Simulation summary

| compound | case | functional | remark | enthalpy at 298 K relative to the separated reactants [kJ/mol] |
|---|---|---|---|---|
| reactant complex of the gas-phase ligand exchange Rh(acac)(cod) + Al(CH3)2Cl → Rh(cod)Cl + Al(acac)(CH3)2 | singlet; acac: acetylacetonate, cod: 1,5-cyclooctadiene | PW6B95-D3(BJ)//ωB97X-D3(BJ) | not checked against measurements | -94.4 |
| the reactant complex of the gas-phase abstraction Ru(Me-amd)2(CO)2 + CH3 → Ru(CH3NC(CH2)NCH3)(Me-amd)(CO)2 + CH4 | doublet; Me-amd: N,N'-dimethylacetamidinate | PW6B95-D3(BJ)//ωB97X-D3(BJ) | not checked against measurements | -5.2 |
| the product complex of the gas-phase ligand exchange WH3(O)F + AlH3 → WH4(O) + AlH2F | singlet | PBE0-D3(BJ)//ωB97X-D3(BJ) | not checked against measurements | -184.2 |
| product complex for the gas-phase ligand-exchange reaction SiCl2(CH3)2 + Al(CH3)3 → SiCl(CH3)3 + Al(CH3)2Cl | in the singlet electronic state | PBE0-D3(BJ)//ωB97X-D3(BJ) | not checked against measurements | -123.6 |